r²SCAN with HSE06 band edges gives interstitial Al in hexagonal barium aluminate (P6$_{3}$, No. 173) (Δμ at the growth limit of lowest defect ΔH$_{f}$) (remark: further charges may be stable) a defect formation energy at the valence band maximum (q = +1) of -1.00 eV.
r²SCAN with HSE06 band edges predicts that Nb on W's site in Li2W2O7 (P-1) (site 2i at 0.19 0.95 0.84, in the growth that favours it most) has a defect formation energy at the valence band maximum (q = +2) of -0.12 eV, a defect formation energy at the valence band maximum (q = 0) of 1.84 eV and a defect formation energy at the valence band maximum (q = -1) of 3.48 eV.
r²SCAN with HSE06 band edges predicts that interstitial Cd in cadmium oxide (CdO) (Fm$\bar{3}$m, No. 225) (Δμ at the growth limit of lowest defect ΔH$_{f}$) (remark: further charges may be stable) has a defect formation energy at the valence band maximum (q = +2) of 0.50 eV, a defect formation energy at the valence band maximum (q = +1) of 1.37 eV and a defect formation energy at the valence band maximum (q = 0) of 2.26 eV.
r²SCAN with HSE06 band edges gives an O monovacancy in chromatite (calcium chromate) (Δμ at the growth limit of lowest defect ΔH$_{f}$) (remark: further charges may be stable) a defect formation energy at the valence band maximum (q = +2) of -2.37 eV and a defect formation energy at the valence band maximum (q = +1) of -0.54 eV.
r²SCAN with HSE06 band edges gives a Cl substitutional on O in Ca$_{2}$PdO$_{4}$ (Pbam, No. 55) (4g site (0.21, 0.05, 0), chemical potentials set by the decomposition products) (remark: further charges may be stable) a defect formation energy at the valence band maximum (q = +1) of 0.52 eV.
r²SCAN with HSE06 band edges gives a Cl substitutional on O in SnTa$_{2}$O$_{6}$ (C2/c, No. 15) (8f (0.07, 0.08, 0.59), growth conditions giving the lowest defect formation energy) a defect formation energy at the valence band maximum (q = +1) of 0.03 eV.
r²SCAN with HSE06 band edges predicts that interstitial Si in titanium orthosilicate (TiSiO$_{4}$) (F$\bar{4}$3m, No. 216) (Δμ at the growth limit of lowest defect ΔH$_{f}$) (remark: further charges may be stable) has a defect formation energy at the valence band maximum (q = +1) of 0.20 eV.
r²SCAN with HSE06 band edges predicts that a Cl substitutional on O in BaNb$_{2}$O$_{4}$ (Pbcm, No. 57) (Wyckoff position 4d (0.48, 0.65, 0.25), growth conditions most favorable for the defect) has a defect formation energy at the valence band maximum (q = +1) of 2.20 eV.
r²SCAN with HSE06 band edges gives a Cl substitutional on O in 9R perovskite barium metasilicate (Wyckoff site 18h, x = 0.14, y = 0.86, z = 0.56, growth conditions giving the lowest defect formation energy) (remark: further charges may be stable) a defect formation energy at the valence band maximum (q = +1) of -0.23 eV.
r²SCAN with HSE06 band edges predicts that a N substitutional on O in tetragonal hafnium oxide (Δμ at the growth limit of lowest defect ΔH$_{f}$) (remark: further charges may be stable) has a defect formation energy at the valence band maximum (q = +3) of -4.20 eV, a defect formation energy at the valence band maximum (q = +2) of -2.15 eV, a defect formation energy at the valence band maximum (q = +1) of -0.25 eV, a defect formation energy at the valence band maximum (q = 0) of 2.63 eV and a defect formation energy at the valence band maximum (q = -1) of 4.37 eV.
r²SCAN with HSE06 band edges predicts that the Cu interstitial in ReO3-type uranium trioxide (reservoirs: phases into which the host would decompose) (remark: further charges may be stable; The perfect crystal gains by a distortion that a defect or a carrier set off in another calculation, so it is probably unstable at 0 K, and these numbers are for the undistorted form) has a defect formation energy at the valence band maximum (q = +1) of -1.34 eV and a defect formation energy at the valence band maximum (q = 0) of 0.95 eV.
r²SCAN with HSE06 band edges predicts that C on O's site in ZnGaON (Pca21) (in equilibrium with the phases into which the crystal would decompose) has a defect formation energy at the valence band maximum (q = +4) of 2.45 eV and a defect formation energy at the valence band maximum (q = +3) of 2.48 eV.
r²SCAN with HSE06 band edges predicts that an O substitutional on F in thorium nitride fluoride (ThNF) (R$\bar{3}$m, No. 166) (Δμ at the growth limit of lowest defect ΔH$_{f}$) has a defect formation energy at the valence band maximum (q = 0) of 1.68 eV and a defect formation energy at the valence band maximum (q = -1) of 1.73 eV.
r²SCAN with HSE06 band edges gives the O interstitial in diamond cubic silicon (Δμ at the growth limit of lowest defect ΔH$_{f}$) (remark: further charges may be stable) a defect formation energy at the valence band maximum (q = 0) of 1.73 eV.
r²SCAN with HSE06 band edges predicts that a Sb substitutional on Sn in SnGeO$_{4}$ (I4$_{1}$md, No. 109) (Δμ at the growth limit of lowest defect ΔH$_{f}$) (remark: further charges may be stable) has a defect formation energy at the valence band maximum (q = 0) of 0.32 eV.
r²SCAN with HSE06 band edges gives a S substitutional on N in Hf$_{2}$ON$_{2}$ (P1, No. 1) (1a (0.5, 0.26, 0.03), allowed μ$_{i}$ giving the lowest defect ΔH$_{f}$) a defect formation energy at the valence band maximum (q = +1) of 0.27 eV and a defect formation energy at the valence band maximum (q = -1) of 6.07 eV.
r²SCAN with HSE06 band edges gives interstitial Mo in Y6MoO12 (R-3) (in the growth that favours it most) (remark: further charges may be stable) a defect formation energy at the valence band maximum (q = +2) of -2.64 eV.
r²SCAN with HSE06 band edges predicts that a Gd substitutional on Sn in rutile tin dioxide (Δμ at the growth limit of lowest defect ΔH$_{f}$) (remark: further charges may be stable) has a defect formation energy at the valence band maximum (q = +1) of 3.42 eV, a defect formation energy at the valence band maximum (q = 0) of 3.25 eV and a defect formation energy at the valence band maximum (q = -1) of 4.13 eV.
r²SCAN with HSE06 band edges gives Sb on Te's site in Ge(TeO3)2 (P21/c) (in the growth that favours it most) (remark: further charges may be stable) a defect formation energy at the valence band maximum (q = +3) of -0.33 eV and a defect formation energy at the valence band maximum (q = +2) of 0.69 eV.
r²SCAN+rVV10 with HSE06 band edges predicts that interstitial Ca in Ca$_{4}$Bi$_{2}$O (I4/mmm, No. 139) (Δμ at the growth limit of lowest defect ΔH$_{f}$) (remark: further charges may be stable) has a defect formation energy at the valence band maximum (q = +2) of -0.10 eV and a defect formation energy at the valence band maximum (q = +1) of 1.30 eV.
r²SCAN with HSE06 band edges predicts that a N substitutional on O in double perovskite Ba$_{2}$TmNbO$_{6}$ (Δμ at the growth limit of lowest defect ΔH$_{f}$) (remark: further charges may be stable) has a defect formation energy at the valence band maximum (q = +3) of -2.16 eV, a defect formation energy at the valence band maximum (q = +2) of -1.24 eV and a defect formation energy at the valence band maximum (q = +1) of 0.46 eV.
r²SCAN with HSE06 band edges gives interstitial In in orthorhombic silver indium sulfide (Δμ at the growth limit of lowest defect ΔH$_{f}$) a defect formation energy at the valence band maximum (q = +3) of -0.80 eV.
r²SCAN with HSE06 band edges predicts that a La substitutional on Ca in triclinic CaGe$_{2}$O$_{5}$ (Δμ at the growth limit of lowest defect ΔH$_{f}$) (remark: further charges may be stable) has a defect formation energy at the valence band maximum (q = -1) of 7.06 eV.
r²SCAN with HSE06 band edges gives interstitial Ga in tetragonal silver gallium sulfide (Δμ at the growth limit of lowest defect ΔH$_{f}$) (remark: further charges may be stable) a defect formation energy at the valence band maximum (q = +3) of -0.53 eV and a defect formation energy at the valence band maximum (q = +2) of 0.64 eV.
r²SCAN+rVV10 with HSE06 band edges predicts that an O substitutional on S in stibnite antimony trisulfide (Pnma, No. 62) (4c site at fractional coordinates (0.2, 0.25, 0.31), growth optimized for forming this defect) has a defect formation energy at the valence band maximum (q = +2) of 0.81 eV and a defect formation energy at the valence band maximum (q = 0) of 0.69 eV.
r²SCAN with HSE06 band edges predicts that Mg on La's site in La3YO6 (Ia-3) (in the growth that favours it most) has a defect formation energy at the valence band maximum (q = +2) of 0.84 eV.
r²SCAN with HSE06 band edges gives Mg on the vanadium site in AgMgVO$_{4}$ (Pnma, No. 62) (reservoirs: phases into which the host would decompose) a defect formation energy at the valence band maximum (q = -2) of 7.70 eV and a defect formation energy at the valence band maximum (q = -3) of 10.24 eV.
r²SCAN with HSE06 band edges gives a Cl substitutional on O in barium zincate (BaZnO$_{2}$) (P3$_{1}$21, No. 152) (Δμ at the growth limit of lowest defect ΔH$_{f}$) (remark: further charges may be stable) a defect formation energy at the valence band maximum (q = +1) of -1.10 eV.
r²SCAN with HSE06 band edges predicts that a S substitutional on O in rock salt calcium oxide (Δμ at the growth limit of lowest defect ΔH$_{f}$) has a defect formation energy at the valence band maximum (q = +2) of 1.63 eV and a defect formation energy at the valence band maximum (q = +1) of 1.40 eV.
r²SCAN with HSE06 band edges gives a F substitutional on O in Mg$_{2}$HfO$_{4}$ (C2/m, No. 12) (4i site at (0.16, 0, 0.32), under the growth conditions most favorable for the defect) (remark: further charges may be stable) a defect formation energy at the valence band maximum (q = 0) of 1.02 eV.
r²SCAN with HSE06 band edges predicts that an As substitutional on O in B-tantalum pentoxide (C2/c, No. 15) (8f (0.11, 0.45, 0.97), growth conditions giving the lowest defect formation energy) (remark: further charges may be stable) has a defect formation energy at the valence band maximum (q = +1) of 0.90 eV.
r²SCAN+rVV10 with HSE06 band edges gives O on the S site in kermesite (antimony oxysulfide) (2i site at (0.49, 0.21, 0.81), under the growth conditions most favorable for the defect) (remark: further charges may be stable) a defect formation energy at the valence band maximum (q = 0) of 0.47 eV.